DFT results

formula & system & theory & isotropic ¹⁷O hyperfine constant A$_{iso}$ [MHz] & anisotropic part b of the ¹⁷O hyperfine interaction (A∥ = a$_{iso}$ + 2b) [MHz] & atomic spin population (Voronoi partitioning) [electrons] \\
\hline
baddeleyite-type HfO$_{2}$ & Ca$_{Hf}$-V$_{O}$ pair, charge -1, spin 1/2, on the O site with 3 Hf at a mean 2.08 Å, about C1 symmetry, nucleus: O with 4 Hf at 2.08 to 2.25 Å, 4.92 Å from the atom with the most spin & PBEsol on HSE06 geometries & -8.19 & -1.39 & 0.011 \\